DFT results

ordered Ba$_{0.25}$Sr$_{0.75}$O (No. 221), +2% biaxial strain parallel to (001); PBEsol; energy relative to the unstrained structure: 7.356 meV atom⁻¹; average of the two in-plane principal stresses (tension taken as positive): 3.276 GPa
Hf$_{2}$SnS$_{2}$Se$_{4}$ (No. 156); LDA (remark: doubtful: the gap is so narrow that the bands may be inverted); electron band mass: 0.42 m_e
SrLaAuS3 (Cmcm); vdW-DF; calculated smallest valence-to-conduction band gap at the same k-point: 1.941 eV
Sr$_{2}$AuP (No. 225); TM; electron band mass: 0.16 m_e
ordered In$_{0.25}$Al$_{0.75}$Sb$_{0.5}$P$_{0.5}$ (No. 156), +1% [1-100] uniaxial strain; PET-MAD-S 1.6 (machine-learned potential); lowest Γ-point phonon frequency excluding acoustic modes (imaginary reported as negative): 42.73 1/cm
ZnV$_{2}$O$_{6}$ (No. 5), shear strain of +1.8% between the [010] and [001] directions; PBEsol; average nearest-neighbour interatomic distance: 1.733 Å; shortest center-to-vertex distance in the Zn coordination polyhedron: 1.908 Å
Al3PSb2 (P3m1), on the lattice of Ga3PSb2; HSE06; calculated smallest valence-to-conduction band gap at the same k-point: 1.018 eV
Ag$_{2}$CdSiTe$_{4}$ (No. 121); PBEsol (remark: without LO-TO splitting); top zone-centre optical mode: 343 1/cm
Rb$_{2}$VCl$_{3}$F (No. 71); LDA (remark: not the ground state); maximum site-projected spin moment: 3.054 Bohr magnetons
Nb3Ta2Mo4 (P-3m1); HSE06; calculated band-gap energy: 0.0 eV
KHBr2 (R-3m), -3.6% uniaxial strain along [1-100], other dimensions held; HSE06; calculated band-gap energy: 5.7 eV
TiMoSi (No. 46); PET-MAD-S 1.6 (machine-learned potential); compression modulus: 167 GPa
MnP-type WP; HSE06 (remark: without LO-TO splitting); top zone-centre optical mode: 439 1/cm
NbTiN (No. 129); HSE06; calculated band-gap energy: 0.0 eV
CrTiSi3C5 (P3m1); r2SCAN+rVV10; mean atomic volume: 11 A^3/atom
Zr$_{2}$Ge (No. 140); r2SCAN; electron mean free path at 300 K: 8.974 nm